Compound, Space group, Theory, Remark, Volume per atom [A^3/atom]
Y-Pd-Mg compound Y3Pd2Mg, "P4/mmm, No. 123", DFT-PBEsol, -, 22.8
BaCaRuAlO6, "F-43m, No. 216", r2SCAN+D3(BJ), not the ground state, 11.5
Ga5AlP2As4, "Cm, No. 8", PET-OMat-S (machine-learned potential), -, 22.7
Rh-Pt compound Rh5Pt3, "P4/mmm, No. 123", DFT-PBEsol, -, 14.1